* cubic CsHgBr3 (Pm-3m, No. 221), on the lattice of CsCdBr3: r²SCAN (remark: doubtful) density of states within about 0.2 eV of the Fermi energy 0.104 states/eV per atom
* tetragonal WMoCuAl5 (P4/mmm, No. 123): EAM (force field) bulk modulus B 97 GPa
* zinc oxide (ZnO), +1.5% uniaxial strain along [0001]: GGA-PBEsol mean lateral strain ε_lat -0.512 %
* trigonal MgCdSe2 (P3m1, No. 156), on the lattice of MgZnSe2: MS2 average electron effective mass 0.17 m_e
* tetragonal Zr2TiC3 (I4/mmm, No. 139): GGA-PBEsol (remark: without LO-TO splitting) highest Γ-point phonon frequency 688 cm^-1
* hexagonal close-packed zinc, at 12 GPa: GGA-PBEsol bulk modulus B 138 GPa [measured: Zn (hcp, P63/mmc) at ambient pressure: bulk modulus 68.3 GPa (polycrystal)]
* hcp scandium, at 3 GPa: r²SCAN (ρλ)_ab 14.32 10⁻¹⁶ Ω m², ρλ along the c-axis 5.002 10⁻¹⁶ Ω m²
* cubic Ta3InC (Pm-3m, No. 221): GGA-PBEsol (remark: without LO-TO splitting) highest Γ-point phonon frequency 663 cm^-1